## Li2TlTaS4 (I-42m, #121)
r2SCAN results
nearest-neighbour Ta–S distance: 2.28 Å
nearest-neighbour Li–S distance: 2.55 Å
nearest-neighbour Tl–S distance: 3.18 Å

## KSb(NO3)F3 (Pbca, #61)
r2SCAN results
nearest-neighbour N–O distance: 1.24 Å
nearest-neighbour Sb–F distance: 1.95 Å
nearest-neighbour K–F distance: 2.70 Å

## Ti3VPd (Ima2, #46)
r2SCAN results
distance between nearest vanadium atoms: 2.35 Å
nearest-neighbour Ti–Pd distance: 2.45 Å
distance between nearest titanium atoms: 2.87 Å

## CeAl2PuO6 (C2)
r2SCAN+U results
nearest-neighbour Al–O distance: 1.89 Å
nearest-neighbour Pu–O distance: 2.47 Å
nearest-neighbour Ce–O distance: 2.48 Å

## MgBr2 (R-3m)
r2SCAN+rVV10 results
nearest-neighbour Mg–Br distance: 2.67 Å

## SrPdZnGa (R3m)
r2SCAN results
nearest-neighbour Pd–Zn distance: 2.53 Å
nearest-neighbour Zn–Ga distance: 2.66 Å
nearest-neighbour Sr–Pd distance: 3.13 Å

## Gd4CoCd (F-43m, #216)
r2SCAN results
nearest-neighbour Gd–Co distance: 2.77 Å
distance between nearest cadmium atoms: 3.05 Å
nearest-neighbour Gd–Cd distance: 3.29 Å

## TlCmS2 (R-3m, #166)
r2SCAN+rVV10 results
closest curium–sulfur separation: 2.80 Å
nearest-neighbour Tl–S distance: 3.23 Å

## FeV4S8 (P63/mmc)
r2SCAN results
nearest-neighbour V–S distance: 2.33 Å
nearest-neighbour Fe–S distance: 2.43 Å

## Ag5BiS4 (Pmmn, #59)
r2SCAN results
nearest-neighbour Ag–S distance: 2.52 Å
nearest-neighbour Bi–S distance: 2.59 Å

## SrMg2Cu2Sn2 (R-3m, #166)
r2SCAN results
nearest-neighbour Cu–Sn distance: 2.65 Å
nearest-neighbour Mg–Cu distance: 2.78 Å
nearest-neighbour Sr–Sn distance: 3.43 Å

## Zr3NiRhCuAl3 (P-6, #174)
r2SCAN results
nearest-neighbour Ni–Al distance: 2.45 Å
nearest-neighbour Cu–Al distance: 2.67 Å
nearest-neighbour Rh–Al distance: 2.71 Å
nearest-neighbour Zr–Rh distance: 2.74 Å

## Sr2PaVS6 (P2_1/c, #14)
r2SCAN results
nearest-neighbour V–S distance: 2.43 Å
nearest-neighbour Pa–S distance: 2.61 Å
nearest-neighbour Sr–S distance: 3.00 Å

## Hf4Nb2Ga3C3 (C2/c, #15)
r2SCAN results
nearest-neighbour Nb–C distance: 2.18 Å
nearest-neighbour Hf–C distance: 2.25 Å
nearest-neighbour Nb–Ga distance: 2.84 Å

## SrLa2YFe (P4/mmm)
r2SCAN results
nearest-neighbour La–Fe distance: 2.78 Å
nearest-neighbour Y–Fe distance: 2.86 Å
nearest-neighbour Sr–Y distance: 3.94 Å

## EuThSi2O7 (C2)
r2SCAN results
nearest-neighbour Si–O distance: 1.62 Å
nearest-neighbour Th–O distance: 2.31 Å
nearest-neighbour Eu–O distance: 2.44 Å

## HfZr2Bi (I-4, #82)
r2SCAN results
nearest-neighbour Hf–Bi distance: 2.94 Å
nearest-neighbour Zr–Bi distance: 2.98 Å

## BaPd2InSb (P4/nmm)
r2SCAN+rVV10 results
nearest-neighbour Pd–In distance: 2.71 Å
nearest-neighbour Pd–Sb distance: 2.72 Å
nearest-neighbour Ba–Pd distance: 3.51 Å

## TlTa2S4 (Imm2, #44)
r2SCAN results
nearest-neighbour Ta–S distance: 2.46 Å
nearest-neighbour Tl–S distance: 3.14 Å

## K2LaAtO6 (Fm-3m, #225)
r2SCAN results
nearest-neighbour At–O distance: 1.99 Å
nearest-neighbour La–O distance: 2.35 Å
nearest-neighbour K–O distance: 3.08 Å

## Y6C2PS3 (C2/m, #12)
r2SCAN results
nearest-neighbour Y–C distance: 2.55 Å
nearest-neighbour Y–P distance: 2.73 Å
nearest-neighbour Y–S distance: 2.73 Å

## SrPd5 (P6/mmm, #191)
r2SCAN results
distance between nearest palladium atoms: 2.69 Å
nearest-neighbour Sr–Pd distance: 3.13 Å

## Ga2SnI6 (R3, #146)
r2SCAN+rVV10 results
distance between nearest gallium atoms: 2.38 Å
nearest-neighbour Ga–I distance: 2.61 Å
nearest-neighbour Sn–I distance: 3.22 Å

## Pt2InSn (P-6m2)
r2SCAN results
nearest-neighbour Pt–In distance: 2.75 Å
nearest-neighbour Pt–Sn distance: 2.75 Å